First-principles data

## Ca6I3N2P (C2/m, #12)
r²SCAN+rVV10 shifted to the HSE06 gap results
onset of direct absorption at 1 per μm: 3.10 eV
calculated onset above band gap: 0.12 eV
onset of direct absorption at 10 per μm: 3.40 eV
direct absorption at 589 nm: 0.00 per μm
efficiency of an ideal solar cell 0.5 μm thick by direct absorption: 3.6 %

## francium aluminum hydride (Fr3Al2H9) (P63/mmc, #194)
r²SCAN shifted to the HSE06 gap results
onset of direct absorption at 1 per μm: 4.81 eV
calculated onset above band gap: 0.76 eV
onset of direct absorption at 10 per μm: 5.32 eV
direct absorption at 589 nm: 0.00 per μm
efficiency of an ideal solar cell 0.5 μm thick by direct absorption: 0.0 %

## BiH2O6Re (P1, #1)
r²SCAN shifted to the HSE06 gap + SOC results
onset of direct absorption at 1 per μm: 3.20 eV
calculated onset above band gap: 0.02 eV
onset of direct absorption at 10 per μm: 3.54 eV
direct absorption at 589 nm: 0.00 per μm
efficiency of an ideal solar cell 0.5 μm thick by direct absorption: 2.7 %

## CdNa3SbSe4 (P21/c, #14)
r²SCAN+rVV10 shifted to the HSE06 gap results
onset of direct absorption at 1 per μm: 2.81 eV
calculated onset above band gap: 0.23 eV
onset of direct absorption at 10 per μm: 2.91 eV
direct absorption at 589 nm: 0.00 per μm
efficiency of an ideal solar cell 0.5 μm thick by direct absorption: 6.2 %

## isokite (CaFMgO4P)
r²SCAN shifted to the HSE06 gap results
onset of direct absorption at 1 per μm: 8.39 eV
calculated onset above band gap: 0.70 eV
onset of direct absorption at 10 per μm: 8.97 eV
direct absorption at 589 nm: 0.00 per μm
efficiency of an ideal solar cell 0.5 μm thick by direct absorption: 0.0 %

## lithium thallium strontium bromide (LiTlSrBr4) (P21/m, #11)
r²SCAN+rVV10 shifted to the HSE06 gap results
onset of direct absorption at 1 per μm: 5.20 eV
calculated onset above band gap: 0.29 eV
onset of direct absorption at 10 per μm: 5.31 eV
direct absorption at 589 nm: 0.00 per μm
efficiency of an ideal solar cell 0.5 μm thick by direct absorption: 0.0 %

## C8H24Br2N4 (P21/c, #14)
r²SCAN+rVV10 shifted to the HSE06 gap results
onset of direct absorption at 1 per μm: 6.31 eV
calculated onset above band gap: 0.09 eV
onset of direct absorption at 10 per μm: 6.65 eV
direct absorption at 589 nm: 0.00 per μm
efficiency of an ideal solar cell 0.5 μm thick by direct absorption: 0.0 %

## ZnTiN2 (I-42d)
r²SCAN shifted to the HSE06 gap results
onset of direct absorption at 1 per μm: 3.70 eV
calculated onset above band gap: 0.97 eV
onset of direct absorption at 10 per μm: 3.97 eV
direct absorption at 589 nm: 0.00 per μm
efficiency of an ideal solar cell 0.5 μm thick by direct absorption: 0.4 %

## rubidium yttrium scandium selenide (Rb3Y2ScSe6) (C2/m, #12)
r²SCAN+rVV10 shifted to the HSE06 gap results
onset of direct absorption at 1 per μm: 3.39 eV
calculated onset above band gap: 0.79 eV
onset of direct absorption at 10 per μm: 3.48 eV
direct absorption at 589 nm: 0.00 per μm
efficiency of an ideal solar cell 0.5 μm thick by direct absorption: 1.4 %

## K2NaPuF8 (I4/mmm)
r²SCAN shifted to the HSE06 gap results
onset of direct absorption at 1 per μm: 4.60 eV
calculated onset above band gap: 0.93 eV
onset of direct absorption at 10 per μm: 4.72 eV
direct absorption at 589 nm: 0.00 per μm
efficiency of an ideal solar cell 0.5 μm thick by direct absorption: 0.2 %

## C9H15ClN2O3 (P21, #4)
r²SCAN+rVV10 shifted to the HSE06 gap results
onset of direct absorption at 1 per μm: 4.65 eV
calculated onset above band gap: 0.00 eV
onset of direct absorption at 10 per μm: 5.32 eV
direct absorption at 589 nm: 0.00 per μm
efficiency of an ideal solar cell 0.5 μm thick by direct absorption: 0.0 %

## F6H2Mg (C2/c, #15)
r²SCAN shifted to the HSE06 gap results
onset of direct absorption at 1 per μm: 6.87 eV
calculated onset above band gap: 0.05 eV
onset of direct absorption at 10 per μm: 7.64 eV
direct absorption at 589 nm: 0.00 per μm
efficiency of an ideal solar cell 0.5 μm thick by direct absorption: 0.0 %

## C8H8Cu2N8 (P21/c)
r²SCAN+rVV10 shifted to the HSE06 gap results
onset of direct absorption at 1 per μm: 4.36 eV
calculated onset above band gap: 0.27 eV
onset of direct absorption at 10 per μm: 4.79 eV
direct absorption at 589 nm: 0.00 per μm
efficiency of an ideal solar cell 0.5 μm thick by direct absorption: 0.0 %

## At3KNa2 (I4/mmm, #139)
r²SCAN+rVV10 shifted to the HSE06 gap results
onset of direct absorption at 1 per μm: 3.49 eV
calculated onset above band gap: 0.03 eV
onset of direct absorption at 10 per μm: 4.42 eV
direct absorption at 589 nm: 0.00 per μm
efficiency of an ideal solar cell 0.5 μm thick by direct absorption: 1.3 %

## Ga2SnF8 (P-3m1)
r²SCAN shifted to the HSE06 gap results
onset of direct absorption at 1 per μm: 4.07 eV
calculated onset above band gap: 0.19 eV
onset of direct absorption at 10 per μm: 4.10 eV
direct absorption at 589 nm: 0.00 per μm
efficiency of an ideal solar cell 0.5 μm thick by direct absorption: 0.0 %

## barium cobalt vanadate (BaCo2V2O8) (R-3, #148)
r²SCAN+U shifted to the HSE06 gap results
onset of direct absorption at 1 per μm: 3.67 eV
calculated onset above band gap: 0.10 eV
onset of direct absorption at 10 per μm: 4.06 eV
direct absorption at 589 nm: 0.00 per μm
efficiency of an ideal solar cell 0.5 μm thick by direct absorption: 0.6 %